First-principles data

At the r²SCAN with HSE06 band edges level, MoNi4 on GaN(0001) (remark: this method failed its lab check) shows an electron injection barrier of 1.26 eV and a hole injection barrier of 1.89 eV.
At the r²SCAN with HSE06 band edges level, MgRh on AlGaN2(0001) (remark: this method failed its lab check) shows an electron injection barrier of 1.90 eV and a hole injection barrier of 2.28 eV.
According to r²SCAN with HSE06 band edges, CuSe2 on 3C-SiC(110) (remark: this method failed its lab check) has an electron injection barrier of 0.45 eV and a hole injection barrier of 1.78 eV.
At the r²SCAN+rVV10 with HSE06 band edges level, ML titanium trisulfide on a tin(101) electrode (remark: this method failed a lab check: a barrier's change between two contacts, against spectra) shows an electron injection barrier of 0.225 eV and a hole injection barrier of 0.891 eV.
At the r²SCAN+rVV10 with HSE06 band edges level, the AuSn(0001) (P63/mmc)/calcium hydride chloride (001) (P4/nmm) interface (remark: this method failed a lab check: a barrier's change between two metals on one substrate) shows an electron injection barrier of 2.13 eV and a hole injection barrier of 2.79 eV.
At the r²SCAN+rVV10 with HSE06 band edges level, the cobalt aluminide (110)/fluorite-type calcium fluoride (111) interface shows an electron injection barrier of 3.89 eV.
At the r²SCAN with HSE06 band edges level, a La2Sn5/germanium(111) Schottky contact (remark: this method failed its lab check) shows an electron injection barrier of 0.54 eV and a hole injection barrier of 0.11 eV.
According to r²SCAN+rVV10 with HSE06 band edges, P63/mmc Hf(10-10) on P-3m1 SrZn2P2(10-11) (remark: this method failed a lab check: a barrier's change between two metals on one substrate) has an electron injection barrier of 0.26 eV and a hole injection barrier of 1.18 eV.
According to r²SCAN+rVV10 with HSE06 band edges, Imm2 Cu2GeTe3(010) on P41212 TeO2(101) (remark: this method failed a lab check: a barrier's change between two metals on one substrate) has an electron injection barrier of 1.53 eV and a hole injection barrier of 2.59 eV.
At the r²SCAN with HSE06 band edges level, a TaIr/SiGe(110) Schottky contact (remark: this method failed its lab check) shows an electron injection barrier of 0.62 eV and a hole injection barrier of 0.41 eV.
At the r²SCAN with HSE06 band edges level, a ZrZn/4H-SiC(0001) Schottky contact (remark: this method failed its lab check) shows an electron injection barrier of 1.27 eV and a hole injection barrier of 1.86 eV.
According to r²SCAN+rVV10 with HSE06 band edges, Pm-3m LiTl(100) on P21/c HfO2(10-1) (remark: this method failed a lab check: a barrier's change between two metals on one substrate) has an electron injection barrier of 0.84 eV and a hole injection barrier of 4.83 eV.
According to r²SCAN+rVV10 with HSE06 band edges, the Co2MnSn(110) (Fm-3m)/silver aluminum selenide (101) (I-42d) interface (remark: this method failed a lab check: a barrier's change between two metals on one substrate) has an electron injection barrier of 0.82 eV and a hole injection barrier of 1.49 eV.
According to r²SCAN+rVV10 with HSE06 band edges, the Ni3Sn4(001) (C2/m)/copper cadmium germanium selenide (001) (I-42m) interface (remark: this method failed a lab check: a barrier's change between two metals on one substrate) has an electron injection barrier of 0.00 eV and a hole injection barrier of 0.83 eV.
According to r²SCAN with HSE06 band edges, a ZrNi3/gallium nitride (10-10) Schottky contact (remark: this method failed its lab check) has an electron injection barrier of 1.10 eV and a hole injection barrier of 2.05 eV.
At the r²SCAN level, bismuth replacing silicon at the interface between PtSi(110) and Si(111) (sheet concentration of 1.3×10¹⁴ atoms/cm²) (remark: an idealized interface; this method failed its lab check) shows a barrier height for electrons (ΦB,n) of 0.36 eV and a SBH for holes of 0.41 eV.
According to r²SCAN with HSE06 band edges, a ScIr2/N-terminated diamond(111) Schottky contact (remark: this method failed its lab check) has an electron injection barrier of 0.72 eV and a hole injection barrier of 4.57 eV.
According to r²SCAN+rVV10 with HSE06 band edges, I4/mmm Gd2BiO2(101) on P63mc InN(10-10) (remark: this method failed a lab check: a barrier's change between two metals on one substrate; 4f levels left out) has an electron injection barrier of -0.68 eV and a hole injection barrier of 1.36 eV.
At the r²SCAN+rVV10 with HSE06 band edges level, the Pd2B(110) (Pnnm)/barium triselenide (100) (P-421m) interface (remark: this method failed a lab check: a barrier's change between two metals on one substrate) shows an electron injection barrier of 0.70 eV and a hole injection barrier of 1.16 eV.
According to r²SCAN+rVV10 with HSE06 band edges, Im-3m Nb(110) on C2/c Y2GeO5(20-1) (remark: this method failed a lab check: a barrier's change between two metals on one substrate) has an electron injection barrier of 1.58 eV and a hole injection barrier of 4.28 eV.
At the r²SCAN with HSE06 band edges level, YSi on CdSe(10-10) (remark: this method failed a lab check: a barrier's change between two contacts on one III–V crystal; this method failed a lab check: a barrier's change between two nitrides or other such compounds on Si or Ge) shows an electron injection barrier of -0.45 eV and a hole injection barrier of 1.87 eV.
At the r²SCAN+rVV10 with HSE06 band edges level, the molybdenum dioxide (100) (P42/mnm)/gallium antimonide (110) (F-43m) interface (remark: this method failed a lab check: a barrier's change between two metals on one substrate) shows an electron injection barrier of 0.59 eV and a hole injection barrier of 0.03 eV.
At the r²SCAN+rVV10 with HSE06 band edges level, the molybdenum phosphide (0001) (P-6m2)/silica(100) (P43212) interface (remark: this method failed a lab check: a barrier's change between two metals on one substrate) shows an electron injection barrier of 3.10 eV and a hole injection barrier of 4.49 eV.
At the r²SCAN with HSE06 band edges level, ScGa on 4H-SiC(000-1) (remark: this method failed its lab check) shows an electron injection barrier of 1.27 eV and a hole injection barrier of 1.87 eV.